compound & system & method & remark & result \\
\hline
Si32P4O74 model of phosphosilicate glass with one phosphorus atom per eight silicon atoms & one CH4 molecule, at rest in the lowest-energy site of one cell, centered 2.77 Å from the nearest atom of the pristine glass, shortest contact H–O 2.48 Å & r²SCAN+rVV10 & the glass is a bond-switching model & highest harmonic frequency of the guest (host atoms fixed) 3180 cm^-1; 2nd highest harmonic frequency from the guest-only partial Hessian 3160 cm^-1; 3rd highest harmonic normal-mode frequency of the gas species with the glass network fixed 3130 cm^-1; 4th highest harmonic frequency of the guest (host atoms fixed) 3030 cm^-1; 5th highest harmonic frequency of the guest (host atoms fixed) 1560 cm^-1; 6th highest harmonic frequency of the guest (host atoms fixed) 1540 cm^-1 \\
a-C:H with 36 at.% H (modeled as C96H54) & one CO2 molecule, at the transition state in the bottleneck of one simulation cell, centered 1.74 Å from the nearest atom of the unperturbed glass, shortest contact C···H 1.78 Å & r²SCAN+rVV10 & the glass is a bond-switching model; for the intact gas, which may also react with the glass & 7th highest harmonic frequency of the guest (host atoms fixed) 240 cm^-1; 8th highest harmonic frequency of the guest (host atoms fixed) 190 cm^-1 \\
porous organosilica glass (SiCOH) with Me/Si = 2/3 (simulation cell: Si27C18O45H54) & one N2 molecule, at the transition state in the bottleneck of one simulation cell, centered 2.56 Å from the nearest atom of the unperturbed glass, shortest contact N···H 2.81 Å & r²SCAN+rVV10 & the glass is a bond-switching model; a lower path may be missing; the top is approximate, as no saddle converged & highest harmonic frequency of the guest (host atoms fixed) 2500 cm^-1; 2nd highest harmonic frequency from the guest-only partial Hessian 80 cm^-1; 3rd highest harmonic normal-mode frequency of the gas species with the glass network fixed 80 cm^-1; 4th highest harmonic frequency of the guest (host atoms fixed) 70 cm^-1; 5th highest harmonic frequency of the guest (host atoms fixed) 40 cm^-1 \\
hydrogenated amorphous SiC with 42 atomic percent hydrogen (simulated as Si40C44H60) & one HCl molecule, at rest in the lowest-energy site of one cell, centered 2.93 Å from the nearest atom of the pristine glass, shortest H–H contact 1.77 Å & r²SCAN+rVV10 & the glass is a bond-switching model; for the intact gas, which may also react with the glass & highest harmonic frequency of the guest (host atoms fixed) 2680 cm^-1; 2nd highest harmonic frequency from the guest-only partial Hessian 360 cm^-1; 3rd highest harmonic normal-mode frequency of the gas species with the glass network fixed 300 cm^-1; 4th highest harmonic frequency of the guest (host atoms fixed) 80 cm^-1; 5th highest harmonic frequency of the guest (host atoms fixed) 60 cm^-1; 6th highest harmonic frequency of the guest (host atoms fixed) 40 cm^-1 \\
a-SiO2 (normal density, bond-switching model) & one CO2 molecule, at one cell's bottleneck, in a ring of 7 Si and 7 O atoms, centred 2.5 Å from the nearest atom of the undisturbed glass, closest contact O to O 2.49 Å, at the transition state & r²SCAN+rVV10 & the glass is a bond-switching model & 7th highest harmonic frequency of the guest (host atoms fixed) 180 cm^-1; 8th highest harmonic frequency of the guest (host atoms fixed) 140 cm^-1 \\
amorphous organosilicate dielectric (SiCOH) with a CH2 bridge fraction of 0.25 (model composition Si32C16O48H32) & one CO2 molecule, at one cell's bottleneck, in a ring of 7 Si and 7 O atoms, centred 2.45 Å from the nearest atom of the undisturbed glass, closest contact O to H 2.58 Å, at the transition state & r²SCAN+rVV10 & the glass is a bond-switching model & highest harmonic frequency of the guest (host atoms fixed) 2420 cm^-1; 2nd highest harmonic frequency from the guest-only partial Hessian 1350 cm^-1; 3rd highest harmonic normal-mode frequency of the gas species with the glass network fixed 630 cm^-1; 4th highest harmonic frequency of the guest (host atoms fixed) 620 cm^-1; 5th highest harmonic frequency of the guest (host atoms fixed) 230 cm^-1; 6th highest harmonic frequency of the guest (host atoms fixed) 190 cm^-1 \\
hydrogenated amorphous silicon nitride (SiN:H) with 20% H (modelled as Si44N62H26) & one CH4 molecule, at one cell's lowest site, centred 3.08 Å from the nearest atom of the undisturbed glass, closest contact H to H 2.53 Å, at rest & r²SCAN+rVV10 & the glass is a bond-switching model & 7th highest harmonic frequency of the guest (host atoms fixed) 1310 cm^-1; 8th highest harmonic frequency of the guest (host atoms fixed) 1300 cm^-1; 9th highest harmonic frequency of the guest (host atoms fixed) 1300 cm^-1; 10th highest harmonic frequency of the guest (host atoms fixed) 160 cm^-1; 11th highest harmonic frequency of the guest (host atoms fixed) 120 cm^-1; 12th highest harmonic frequency of the guest (host atoms fixed) 110 cm^-1 \\
hydrogen-free a-SiOC containing 9 at.% carbon (Si42C10O64 cell) & one CO molecule, at one cell's bottleneck, in a ring of 10 Si, 1 C and 9 O atoms, centred 2.35 Å from the nearest atom of the undisturbed glass, closest contact C to O 2.55 Å, at the transition state & r²SCAN+rVV10 & the glass is a bond-switching model; for the intact gas, which may also react with the glass & highest harmonic frequency of the guest (host atoms fixed) 2150 cm^-1; 2nd highest harmonic frequency from the guest-only partial Hessian 280 cm^-1; 3rd highest harmonic normal-mode frequency of the gas species with the glass network fixed 270 cm^-1; 4th highest harmonic frequency of the guest (host atoms fixed) 170 cm^-1; 5th highest harmonic frequency of the guest (host atoms fixed) 110 cm^-1 \\
amorphous SiBCN with 8 at.% H (Si28B24N54C8H10 model) & one He atom, at rest in the lowest-energy site of one cell, centered 3.25 Å from the nearest atom of the pristine glass, shortest contact He–N 3.25 Å & r²SCAN+rVV10 & the glass is a bond-switching model & highest harmonic frequency of the guest (host atoms fixed) 110 cm^-1; 2nd highest harmonic frequency from the guest-only partial Hessian 80 cm^-1 \\
hydrogenated amorphous silicon carbonitride (a-SiCN:H, 39 at.% H, Si36N22C28H54 cell) & one CH4 molecule, at rest in the lowest-energy site of one cell, centered 2.33 Å from the nearest atom of the pristine glass, shortest H–H contact 2.15 Å & r²SCAN+rVV10 & the glass is a bond-switching model & highest harmonic frequency of the guest (host atoms fixed) 3130 cm^-1; 2nd highest harmonic frequency from the guest-only partial Hessian 3130 cm^-1; 3rd highest harmonic normal-mode frequency of the gas species with the glass network fixed 3120 cm^-1; 4th highest harmonic frequency of the guest (host atoms fixed) 3000 cm^-1; 5th highest harmonic frequency of the guest (host atoms fixed) 1550 cm^-1; 6th highest harmonic frequency of the guest (host atoms fixed) 1540 cm^-1 \\
FSG (SiOF) with 7 at.% F (modeled as Si36F8O68) & one NH3 molecule, at rest in the lowest-energy site of one cell, centered 2.16 Å from the nearest atom of the pristine glass, shortest contact H–F 2.01 Å & r²SCAN+rVV10 & the glass is a bond-switching model & 7th highest harmonic frequency of the guest (host atoms fixed) 750 cm^-1; 8th highest harmonic frequency of the guest (host atoms fixed) 720 cm^-1; 9th highest harmonic frequency of the guest (host atoms fixed) 340 cm^-1; 10th highest harmonic frequency of the guest (host atoms fixed) 240 cm^-1; 11th highest harmonic frequency of the guest (host atoms fixed) 210 cm^-1; 12th highest harmonic frequency of the guest (host atoms fixed) 200 cm^-1 \\
a-Si4O5N2 & one NH3 molecule, at rest in the lowest-energy site of one cell, centered 2.41 Å from the nearest atom of the pristine glass, shortest contact H–O 1.53 Å & r²SCAN+rVV10 & a learned potential made the glass; bonds of the glass change & 7th highest harmonic frequency of the guest (host atoms fixed) 920 cm^-1; 8th highest harmonic frequency of the guest (host atoms fixed) 880 cm^-1; 9th highest harmonic frequency of the guest (host atoms fixed) 590 cm^-1; 10th highest harmonic frequency of the guest (host atoms fixed) 390 cm^-1; 11th highest harmonic frequency of the guest (host atoms fixed) 300 cm^-1; 12th highest harmonic frequency of the guest (host atoms fixed) 230 cm^-1 \\